First-principles data

Ag₂Na₄SbAs (#38) / PET-MAD-S 1.6 (machine-learned potential) / bulk modulus: 27 GPa